HfO₂ (polar orthorhombic, No. 29) doped with La and Nb on 3.12% and 3.12% of the cation sites respectively (stress-free, one quasi-random Hf30LaNbO64 cell, uniform polarization reversal with oxygen crossing the cation planes, through Pbcm) was studied in LDA (remark: not checked against measurements), where its ΔEsw (switching barrier) equals 154.7 meV per formula unit, its E_reversed − E_initial (dopants fixed in place) equals 0.3 meV per formula unit and its spontaneous polarization Ps (half the switched charge along c) equals 67.4 μC/cm2.
Within LDA, Si-doped polar orthorhombic (Pca2_1) HfO₂ with Si on 6.25% of the cation sites and uncompensated vacancies on 3.12% of the O sites (stress-free, one quasi-random Hf30Si2O62 cell, uniform polarization reversal through the tetragonal structure) (remark: not checked against measurements; the tetragonal structure is distorted) is found to have a ΔEsw (switching barrier) of 76.8 meV per formula unit, an E_reversed − E_initial (dopants fixed in place) of 47.1 meV per formula unit and a spontaneous polarization Ps (half the switched charge along c) of 50.0 μC/cm2.
wurtzite Al0.67Sc0.33N with Ga on 16.7% of the cation sites ((0001) film at -2% biaxial strain, one quasi-random Al24Sc16Ga8N48 cell, lowest unconstrained path found for polarization reversal in 48 formula units) was studied in HSE06 on r²SCAN+rVV10 geometries (remark: not checked against measurements), where its ΔEsw (switching barrier) equals 70.8 meV per formula unit.
polar orthorhombic (Pca21) Hf0.5Zr0.5O2 with Gd on 6.25% of the cation sites, Ti on 3.12% of the cation sites and compensating vacancies on 1.56% of the O sites (stress-free, one quasi-random Zr15Hf14Gd2TiO63 cell, uniform polarization reversal with the polar and spacer layers swapping roles) was studied in GGA-PBEsol (remark: not checked against measurements), where its ΔEsw (switching barrier) equals 30.7 meV per formula unit, its E_reversed − E_initial (dopants fixed in place) equals 8.7 meV per formula unit and its spontaneous polarization Ps (half the switched charge along c) equals 48.3 μC/cm2.
Within r²SCAN+rVV10, wurtzite AlN with Zn on 33.3% of the cation sites and V on 16.7% of the cation sites (stress-free, one quasi-random Al24Zn16V8N48 cell, lowest unconstrained path found for polarization reversal in 48 formula units) (remark: not checked against measurements) is found to have a ΔEsw (switching barrier) of 49.1 meV per formula unit.
Within r²SCAN, wurtzite GaN with Ca on 8.33% of the cation sites and Ta on 4.17% of the cation sites (stress-free, one quasi-random Ga42Ca4Ta2N48 cell, lowest unconstrained path found for polarization reversal in 48 formula units) (remark: not checked against measurements) is found to have a ΔEsw (switching barrier) of 90.9 meV per formula unit.
Within r²SCAN, polar orthorhombic Hf₀.₅Zr₀.₅O₂ (space group 29) with cation-site Gd at 6.25% and compensating O vacancies on 1.56% of the O sublattice ((001) film at -2% biaxial strain, one quasi-random Hf15Zr15Gd2O63 cell, uniform polarization reversal with the polar and spacer layers swapping roles) (remark: not checked against measurements) is found to have a ΔEsw (switching barrier) of 53.4 meV per formula unit, an E_reversed − E_initial (dopants fixed in place) of 25.3 meV per formula unit and a spontaneous polarization Ps (half the switched charge along c) of 53.0 μC/cm2.
Within GGA-PBEsol, polar orthorhombic (Pca21) HfO2 with Ce on 6.25% of the cation sites ((111) film at -1% biaxial strain, one quasi-random Hf30Ce2O64 cell, uniform polarization reversal with oxygen crossing the cation planes, through Pbcm) (remark: not checked against measurements) is found to have a ΔEsw (switching barrier) of 157.6 meV per formula unit, an E_reversed − E_initial (dopants fixed in place) of 2.8 meV per formula unit and a spontaneous polarization Ps (half the switched charge along c) of 68.4 μC/cm2.
Within HSE06 on r²SCAN+rVV10 geometries, Lu-substituted wurtzite Al₀.₆₇Sc₀.₃₃N (12.5% cation-site substitution) (stress-free, one quasi-random Al26Sc16Lu6N48 cell, uniform polarization reversal through the layered hexagonal structure) (remark: not checked against measurements) is found to have a ΔEsw (switching barrier) of 72.9 meV per formula unit.
polar orthorhombic ZrO₂ (space group 29) with cation-site Al at 6.25% and compensating O vacancies on 1.56% of the O sublattice ((111) film at 0% biaxial strain, one quasi-random Zr30Al2O63 cell, lowest unconstrained path found for polarization reversal in 32 formula units) was studied in r²SCAN+rVV10 (remark: not checked against measurements), where its ΔEsw (switching barrier) equals 23.1 meV per formula unit.
Within GGA-PBEsol, polar orthorhombic ZrO₂ (space group 29) with cation-site Y at 6.25% and compensating O vacancies on 1.56% of the O sublattice ((111) film at +2% biaxial strain, one quasi-random Zr30Y2O63 cell, uniform polarization reversal with oxygen crossing the cation planes, through Pbcm) (remark: not checked against measurements) is found to have a ΔEsw (switching barrier) of 149.3 meV per formula unit, an E_reversed − E_initial (dopants fixed in place) of -2.8 meV per formula unit and a spontaneous polarization Ps (half the switched charge along c) of 70.4 μC/cm2.
Within HSE06 on r²SCAN+rVV10 geometries, Dy-substituted wurtzite GaN (8.33% cation-site substitution) (stress-free, one quasi-random Ga44Dy4N48 cell, uniform polarization reversal through the layered hexagonal structure) (remark: not checked against measurements) is found to have a ΔEsw (switching barrier) of 421.8 meV per formula unit.
polar orthorhombic HfO₂ (space group 29) with cation-site Ca at 3.12% and compensating O vacancies on 1.56% of the O sublattice ((001) film at +1% biaxial strain, one quasi-random Hf31CaO63 cell, lowest unconstrained path found for polarization reversal in 32 formula units) was studied in r²SCAN (remark: not checked against measurements; the path passes a structure below both polar states), where its ΔEsw (switching barrier) equals 20.1 meV per formula unit.
HfO₂ (polar orthorhombic, No. 29) doped with Lu and Ta on 3.12% and 3.12% of the cation sites respectively (stress-free, one quasi-random Hf30LuTaO64 cell, uniform polarization reversal through the tetragonal structure) was studied in LDA (remark: not checked against measurements), where its ΔEsw (switching barrier) equals 74.6 meV per formula unit, its E_reversed − E_initial (dopants fixed in place) equals -1.0 meV per formula unit and its spontaneous polarization Ps (half the switched charge along c) equals 56.8 μC/cm2.
Si-doped polar orthorhombic (Pca2_1) HfO₂ with Si on 3.12% of the cation sites and uncompensated vacancies on 1.56% of the O sites (stress-free, one quasi-random Hf31SiO63 cell, lowest unconstrained path found for polarization reversal in 32 formula units) was studied in r²SCAN (remark: not checked against measurements; the saddle is unconfirmed; a path that begins at a vacancy wasn't tried), where its ΔEsw (switching barrier) equals 62.2 meV per formula unit.
Within r²SCAN, Pca2₁ HfO₂ with 6.25% C on the cation sites (stress-free, one quasi-random Hf30C2O64 cell, uniform polarization reversal with oxygen crossing the cation planes, through Pbcm) (remark: not checked against measurements) is found to have a ΔEsw (switching barrier) of 260.7 meV per formula unit, an E_reversed − E_initial (dopants fixed in place) of 0.0 meV per formula unit and a spontaneous polarization Ps (half the switched charge along c) of 72.7 μC/cm2.